Simulation summary

formula	symmetry	method	result
Lu2PBr2	P-3m1	r2SCAN meta-GGA	phonon-limited resistivity along the most conductive direction at 300 K 19.75 μΩ cm; resistivity anisotropy ρ_max/ρ_min 83.44; phonon-limited resistivity at 77 K from the Ziman formula (r2SCAN) 5.36 μΩ cm; r2SCAN phonon-limited TCR at 300 K 0.36 % per K; electron transport lifetime τ_tr at 300 K (Drude model, r2SCAN) 13.5 fs; ħω_p (r²SCAN) 3.51 eV
RhPt3Al3Si	#146	GGA-PBEsol	phonon-limited resistivity along the most conductive direction at 300 K 34.29 μΩ cm; resistivity anisotropy ρ_max/ρ_min 1.04; Ziman resistivity ρ_e-ph at T = 77 K 5.73 μΩ cm; phonon-limited temperature coefficient of resistivity α (300 K) 0.37 % per K; Drude relaxation time at 300 K 33.3 fs; DFT-PBEsol intraband plasma frequency 2.04 eV